1. Cr3MnSe8 in R-3m, -4.5% biaxial strain in the (0001) plane: rev-vdW-DF2 electronic density of states near the Fermi level (within about 0.4 eV) 0.630 states/eV per atom, degree of spin polarisation around E_F 53.88 %, maximum atom-resolved spin moment 2.766 Bohr magnetons, elastic strain energy 27.22 meV/atom, average of the two in-plane principal stresses (tension taken as positive) -4.848 GPa
2. ordered Sc3Sn0.5Ge0.5S2 in C2/m, No. 12: DFT-HSE06 electronic density of states near the Fermi level (within about 0.4 eV) 0.403 states/eV per atom
3. ordered Co3Al2.5Ga1.5 in Pm, No. 6, Pm configuration, 75% heteroatomic pairs: DFT (LDA) electronic density of states near the Fermi level (within about 0.4 eV) 0.709 states/eV per atom
4. La2CoGa8 in P4/mmm, No. 123, uniaxial [100] strain of +1%: DFT-PBEsol electronic density of states near the Fermi level (within about 0.4 eV) 0.410 states/eV per atom, elastic strain energy 0.919 meV/atom, tension-positive uniaxial stress 1.389 GPa
5. PtTiNb2S8 in P3m1, No. 156, external pressure of 3 GPa: r2SCAN+D3(BJ) electronic density of states near the Fermi level (within about 0.4 eV) 0.356 states/eV per atom
6. CoPt2Pd5 in I4/mmm, spins alternating (001) planes: DFT-PBEsol electronic density of states near the Fermi level (within about 0.4 eV) 1.471 states/eV per atom, maximum atom-resolved spin moment 2.132 Bohr magnetons
7. ordered HfZrMo0.75W0.25Ir in P-43m, No. 215: DFT-PBEsol electronic density of states near the Fermi level (within about 0.4 eV) 0.765 states/eV per atom
8. Ti2FeAuCo2Al2 in P-4m2, No. 115, (001) plane strained biaxially by -1.5%: DFT-PBEsol electronic density of states near the Fermi level (within about 0.4 eV) 0.513 states/eV per atom, maximum atom-resolved spin moment 0.927 Bohr magnetons, elastic strain energy 4.216 meV/atom, average of the two in-plane principal stresses (tension taken as positive) -3.435 GPa
9. Fe8Si in I4/mmm, No. 139, ferromagnetic: DFT-r2SCAN (remark: doubtful: it relaxed to a cell whose proportions differ from the given one's by over 8%) electronic density of states near the Fermi level (within about 0.4 eV) 0.641 states/eV per atom, degree of spin polarisation around E_F -45.31 %, maximum atom-resolved spin moment 2.760 Bohr magnetons
10. V5W3Pd4 in Imm2: optB88-vdW (remark: doubtful: the average over energy may be far from the value at the Fermi level itself, and can even change the other way) electronic density of states near the Fermi level (within about 0.4 eV) 0.890 states/eV per atom
11. PtFe15 in Pm-3m, No. 221, uniaxial [001] strain of +1%: TM electronic density of states near the Fermi level (within about 0.4 eV) 0.820 states/eV per atom, degree of spin polarisation around E_F 16.93 %, maximum atom-resolved spin moment 2.444 Bohr magnetons
12. MnNi2In3 in P4/mmm, No. 123, external pressure of 4.5 GPa: DFT-r2SCAN electronic density of states near the Fermi level (within about 0.4 eV) 0.460 states/eV per atom, maximum atom-resolved spin moment 3.696 Bohr magnetons